DFT results

compound  symmetry  functional  result
rhombohedral Ni2 Np1  R-3m, #166  r²SCAN  density of states within about 0.4 eV of the Fermi energy 1.147 states/eV per atom; maximum local spin moment 3.313 Bohr magnetons
triclinic Ag4 Cr1  P-1, #2  r²SCAN  density of states within about 0.4 eV of the Fermi energy 0.359 states/eV per atom; maximum local spin moment 3.652 Bohr magnetons
Tl2YBiS4  Imma  r²SCAN  density of states within about 0.4 eV of the Fermi energy 0.250 states/eV per atom
ScNi4As2  P42/mnm  optPBE-vdW  density of states within about 0.4 eV of the Fermi energy 0.785 states/eV per atom